Simulation summary

1. Al₁₇ReTaZr₃₅C₁₈ (P3m1, no. 156): r²SCAN (remark: the magnetic order is undecided) largest atom-resolved magnetic moment 0.13 Bohr magnetons, Js 0.01 T, magnitude of the spin polarisation of the Fermi-level density of states 4 %
2. Ba12Mn23BeP24 (I222): HSEsol (remark: the magnetic order is undecided) largest atom-resolved magnetic moment 4.02 Bohr magnetons, Js 0.05 T
3. Sc₂₂Ba₄Cs₂Ge₆N₁₇ (I4/mmm, no. 139): r²SCAN (remark: the magnetic order is undecided) largest atom-resolved magnetic moment 0.06 Bohr magnetons, Js 0.01 T, magnitude of the spin polarisation of the Fermi-level density of states 40 %
4. Rh₂Ni₁₃O₁₆ (R3̄m, no. 166): r2SCAN+U largest atom-resolved magnetic moment 1.69 Bohr magnetons, Js 0.08 T, energy advantage of parallel spin alignment over the best alternative arrangement -91 meV per magnetic atom
5. Mo₂AgO₇ (P1̄, no. 2): r2SCAN+U largest atom-resolved magnetic moment 0.46 Bohr magnetons, Js 0.00 T, energy advantage of parallel spin alignment over the best alternative arrangement -2 meV per magnetic atom
6. iron palladium (P4/nmm, no. 129): r²SCAN largest atom-resolved magnetic moment 3.19 Bohr magnetons, Js 1.44 T, magnitude of the spin polarisation of the Fermi-level density of states 61 %, energy advantage of parallel spin alignment over the best alternative arrangement 7 meV per magnetic atom [expt.: FePd (P4/mmm): saturation magnetisation 1.382 T; FePd (P4/mmm): ordered moment 2.9 μB (for Fe, neutron diffraction)]
7. Pt₃Ni₅O₁₂ (R3c, no. 161): r2SCAN+U largest atom-resolved magnetic moment 1.59 Bohr magnetons, Js 0.46 T, magnitude of the spin polarisation of the Fermi-level density of states 100 %, energy advantage of parallel spin alignment over the best alternative arrangement 8 meV per magnetic atom
8. VLiSiO₄ (Pnma, no. 62): HSE (remark: the magnetic order is undecided) largest atom-resolved magnetic moment 1.56 Bohr magnetons, Js 0.34 T, energy advantage of parallel spin alignment over the best alternative arrangement 0.0 meV per magnetic atom
9. La₄O₁₀ (C2/m, no. 12): r²SCAN largest atom-resolved magnetic moment 0.56 Bohr magnetons, Js 0.00 T, energy advantage of parallel spin alignment over the best alternative arrangement -3 meV per magnetic atom
10. Bi₅Se₈ (R3̄m, no. 166): r2SCAN+rVV10 (remark: the magnetic order is undecided) largest atom-resolved magnetic moment 0.10 Bohr magnetons, Js 0.01 T, magnitude of the spin polarisation of the Fermi-level density of states 14 %
11. GaPtCoTi (F4̄3m, no. 216): r²SCAN (remark: the magnetic order is undecided) largest atom-resolved magnetic moment 1.71 Bohr magnetons, Js 0.42 T, magnitude of the spin polarisation of the Fermi-level density of states 92 %, energy advantage of parallel spin alignment over the best alternative arrangement 5 meV per magnetic atom
12. Sr5CaIr4O18 (P1): r²SCAN largest atom-resolved magnetic moment 0.97 Bohr magnetons, Js 0.00 T, energy advantage of parallel spin alignment over the best alternative arrangement -80 meV per magnetic atom
13. MnCaO₄ (I4₁/amd, no. 141): r2SCAN+U largest atom-resolved magnetic moment 0.89 Bohr magnetons, Js 0.14 T, energy advantage of parallel spin alignment over the best alternative arrangement 9 meV per magnetic atom
14. V₅GaF₂₄ (P1̄, no. 2): r2SCAN+rVV10 largest atom-resolved magnetic moment 0.73 Bohr magnetons, Js 0.00 T, energy advantage of parallel spin alignment over the best alternative arrangement -4 meV per magnetic atom
15. MnCs₂As₂O₆ (P2₁, no. 4): r2SCAN+U largest atom-resolved magnetic moment 4.09 Bohr magnetons, Js 0.00 T, energy advantage of parallel spin alignment over the best alternative arrangement -2.9 meV per magnetic atom
16. CrGaSe₃ (R3m, no. 160): r2SCAN+rVV10 (remark: the magnetic order is undecided) largest atom-resolved magnetic moment 2.94 Bohr magnetons, Js 0.31 T, energy advantage of parallel spin alignment over the best alternative arrangement 0.0 meV per magnetic atom
17. CuCo₃Ge₄ (R3, no. 146): r²SCAN largest atom-resolved magnetic moment 0.36 Bohr magnetons, Js 0.11 T, magnitude of the spin polarisation of the Fermi-level density of states 9 %, energy advantage of parallel spin alignment over the best alternative arrangement 4 meV per magnetic atom
18. CrGa₃O₆ (I4̄m2, no. 119): r2SCAN+U largest atom-resolved magnetic moment 2.42 Bohr magnetons, Js 0.00 T, energy advantage of parallel spin alignment over the best alternative arrangement -8 meV per magnetic atom
19. LaMg2Ni9 (R-3m): r²SCAN largest atom-resolved magnetic moment 0.45 Bohr magnetons, Js 0.23 T, magnitude of the spin polarisation of the Fermi-level density of states 50 %, energy advantage of parallel spin alignment over the best alternative arrangement 12 meV per magnetic atom
20. CsW2O6 (Fd-3m): r²SCAN largest atom-resolved magnetic moment 0.23 Bohr magnetons, Js 0.08 T, magnitude of the spin polarisation of the Fermi-level density of states 100 %, energy advantage of parallel spin alignment over the best alternative arrangement 11 meV per magnetic atom
21. Ga₃Hf₅ (P6₃/mcm, no. 193): r²SCAN (remark: the magnetic order is undecided) largest atom-resolved magnetic moment 0.15 Bohr magnetons, Js 0.05 T, magnitude of the spin polarisation of the Fermi-level density of states 0.00 %, energy advantage of parallel spin alignment over the best alternative arrangement 2 meV per magnetic atom
22. GaNi₇ (Fm3̄m, no. 225): r²SCAN largest atom-resolved magnetic moment 0.87 Bohr magnetons, Js 0.54 T, magnitude of the spin polarisation of the Fermi-level density of states 65 %, energy advantage of parallel spin alignment over the best alternative arrangement 38 meV per magnetic atom
23. CdCo₃N (Pm3̄m, no. 221): r²SCAN largest atom-resolved magnetic moment 1.25 Bohr magnetons, Js 0.78 T, magnitude of the spin polarisation of the Fermi-level density of states 49 %, energy advantage of parallel spin alignment over the best alternative arrangement 46 meV per magnetic atom
24. Al₂Ir₈Ni₁₃B₆ (Fm3̄m, no. 225): r²SCAN (remark: the magnetic order is undecided) largest atom-resolved magnetic moment 1.06 Bohr magnetons, Js 0.00 T, magnitude of the spin polarisation of the Fermi-level density of states 0.00 %, energy advantage of parallel spin alignment over the best alternative arrangement -2 meV per magnetic atom
25. MnAg₂TeO₆ (Imma, no. 74): r2SCAN+U+rVV10 largest atom-resolved magnetic moment 2.66 Bohr magnetons, Js 0.28 T, energy advantage of parallel spin alignment over the best alternative arrangement 1 meV per magnetic atom
26. Ag₃Pt₁₀Rh₃Ni₂ (P3̄m1, no. 164): r²SCAN largest atom-resolved magnetic moment 1.22 Bohr magnetons, Js 0.23 T, magnitude of the spin polarisation of the Fermi-level density of states 14 %, energy advantage of parallel spin alignment over the best alternative arrangement 7 meV per magnetic atom
27. Mn2FeOs2Ir (P4/mmm): r²SCAN largest atom-resolved magnetic moment 3.28 Bohr magnetons, Js 0.00 T, magnitude of the spin polarisation of the Fermi-level density of states 0.00 %, energy advantage of parallel spin alignment over the best alternative arrangement -125 meV per magnetic atom
28. ReNb₁₁Sr₈Tl₄O₄₀ (P4, no. 75): r²SCAN largest atom-resolved magnetic moment 0.15 Bohr magnetons, Js 0.00 T, magnitude of the spin polarisation of the Fermi-level density of states 46 %, energy advantage of parallel spin alignment over the best alternative arrangement 23 meV per magnetic atom
29. CoZnS₂ (I4̄2d, no. 122): r²SCAN largest atom-resolved magnetic moment 2.26 Bohr magnetons, Js 0.00 T, energy advantage of parallel spin alignment over the best alternative arrangement -113 meV per magnetic atom
30. Co₂HfScSi₂ (Pmn2₁, no. 31): r²SCAN largest atom-resolved magnetic moment 0.94 Bohr magnetons, Js 0.00 T, magnitude of the spin polarisation of the Fermi-level density of states 0.00 %, energy advantage of parallel spin alignment over the best alternative arrangement -28 meV per magnetic atom
31. HgBe₁₂Ni₁₆KSe₄ (P4/mmm, no. 123): r²SCAN (remark: the magnetic order is undecided) largest atom-resolved magnetic moment 0.48 Bohr magnetons, Js 0.10 T, magnitude of the spin polarisation of the Fermi-level density of states 2 %, energy advantage of parallel spin alignment over the best alternative arrangement 0.0 meV per magnetic atom
32. Lu3Fe5O12 (Ia-3d): r2SCAN+U largest atom-resolved magnetic moment 3.97 Bohr magnetons, Js 0.25 T, energy advantage of parallel spin alignment over the best alternative arrangement -188 meV per magnetic atom [expt.: saturation magnetisation 0.176 T (garnet, 298 K)]